Q: What does r2SCAN on HSE06 geometries give for the Cu_Zn–Ga_Zn complex in wurtzite zinc oxide (P63mc) (charge +1, spin 1/2, about C1 symmetry, nucleus: Zn with 4 O at 1.96 to 1.99 Å, 3.17 Å from the atom with the most spin) (remark: the isotropic part lacks core polarization)?
A: The isotropic ⁶⁷Zn hyperfine coupling a is -2.49 MHz and the axial ⁶⁷Zn hyperfine coupling b (A∥ = a + 2b) is -0.40 MHz.